First-principles data

| Crystal | Symmetry | System | Theory | Remark | Result |
|---|---|---|---|---|---|
| LiNbIrAl | P4̄2m | - | r2SCAN meta-GGA | - | volume 14.8 Å³/atom |
| MnP-type PdSn | - | -0.75% uniaxial strain along [100] | vdW-DF2 | - | density of states within about 0.2 eV of the Fermi level 0.261 states/eV per atom |
| Ga₃AlPAs₃ | P3m1 | +2% biaxial strain in the (10-10) plane | r2SCAN meta-GGA | - | hole mass (harmonic mean over directions) 0.186 m_e; energy relative to the unstrained cell 8.873 meV/atom; mean in-plane stress, positive in tension 3.191 GPa |
| Pd₄B | R3̄m | - | r2SCAN meta-GGA | - | density 10.47 g/cm³; mean distance to the nearest neighbour 2.243 Å; lattice constant a 5.582 Å; lattice constant c 15.39 Å; mean distance from the Pd site to its first shell of neighbours 2.553 Å |
| Hf₂Ge | I4/mcm | - | rMS-RPBEl | - | density of states within about 0.2 eV of the Fermi level 0.404 states/eV per atom |
| BeZn₃TeS₃ | Imm2 | Cm order with 42% unlike pairs | mBEEF | doubtful: it includes the strain energy of another functional's geometry | formation energy -0.76 eV/atom |
| HfMn₂As₂ | I4/mmm | - | HSE06 hybrid DFT | without LO-TO splitting | highest zone-center phonon 396 cm-1 |
| V₂CoIrSi₂ | P4̄m2 | +2% uniaxial strain along [110] | HSE06 hybrid DFT | - | lattice constant a 3.921 Å; lattice constant c 11.08 Å; density 7.981 g/cm³; mean distance to the nearest neighbour 2.382 Å; shortest distance from Co to its first shell of neighbours 2.344 Å; longest distance from Co to its first shell of neighbours 2.364 Å |
| Ru₆Al₅Sn | Cmmm | - | PET-OMat-S (machine-learned potential) | - | volume 14.1 Å³/atom |
| Mg3CdHf4Pd6 | Pm | - | rVV10 | - | formation energy -0.46 eV/atom |
| Ta₇Fe | I4/mmm | - | DFT (PBEsol) | - | elastic constant C33 313.7 GPa; elastic constant C44 64.64 GPa; Poisson's ratio (Hill average) 0.355; longitudinal speed of sound in a polycrystal 4.312 km/s; transverse speed of sound in a polycrystal 2.043 km/s; elastic Debye temperature 268.0 K |
| Au9In3Bi2Sb | R3 | at 8 GPa | DFT-LDA | - | density of states within about 0.4 eV of the Fermi level 0.325 states/eV per atom |
| GaAlPAs | Pmm2 | - | LC-ωPBE | - | onset of strong absorption (10 per μm) 7.130 eV; reflectance at 589 nm 15.95 %; refractive index at 589 nm 2.330; extinction coefficient at 589 nm 0.000; refractive index at 193 nm 3.045; extinction coefficient at 193 nm 0.016 |
| AgCu8 | R-3 | - | PET-OMat-S (machine-learned potential) | - | lowest optical phonon at the zone centre (negative if imaginary) 82.39 cm⁻¹ |
| InSnBi | Pnma | +1.5% biaxial strain in the (010) plane | HSE06 hybrid DFT | - | density of states within about 0.4 eV of the Fermi level 0.487 states/eV per atom |
| Sc₃CoPt₂ | P4/mmm | +1.5% biaxial strain in the (001) plane | PBEsol+DMFT | - | largest lasting moment of a d shell in the paramagnet 0.540 μB; largest instantaneous moment of a d shell 1.526 μB; mass enhancement of the quasiparticles 1.519 |
| Hf₄Pd₃Au | Pm | - | r2SCAN+D3(BJ)-ATM | - | density of states within about 0.2 eV of the Fermi level 0.797 states/eV per atom |
| Nb₂SSeTe₂ | P3m1 | P3m1 order with 4% unlike pairs | HSE06+D3(BJ) | doubtful: it includes the strain energy of another functional's geometry | energy relative to the P3m1 order with 8% unlike pairs 8.153 meV/atom |
| HgAsSb | P3m1 | - | DFT (PBEsol) | - | density 8.899 g/cm³; mean distance to the nearest neighbour 2.820 Å; lattice constant a 3.969 Å; lattice constant c 5.434 Å; mean distance from the Sb site to its 3 nearest neighbours 2.762 Å |
| NbAu₂ | P6/mmm | -4.5% biaxial strain in the (11-20) plane, other dimensions held | r2SCAN meta-GGA | - | mean distance to the nearest neighbour 2.612 Å; shortest distance from Au to its first shell of neighbours 2.605 Å; longest distance from Au to its first shell of neighbours 2.975 Å |
| Sc₃AsSeS | Imm2 | -1% biaxial strain in the (001) plane | SevenNet-0 (machine-learned potential) | - | volume 19.6 Å³/atom |
| YAg₂Zn | C2/c | - | r2SCAN meta-GGA | doubtful: it includes the strain energy of another functional's geometry | formation energy -0.28 eV/atom |
| Nb₃W₂ | C2/m | on the lattice of V3W2 | HSE06 hybrid DFT | - | calculated band gap 0.00 eV |
| Cd₂SnSe₃S | Cm | +3.6% uniaxial strain along [001] | HSE06 hybrid DFT | - | calculated smallest direct gap 2.125 eV; hole mass (harmonic mean over directions) 0.467 m_e; energy relative to the unstrained cell 3.858 meV/atom; uniaxial stress, positive in tension 1.353 GPa |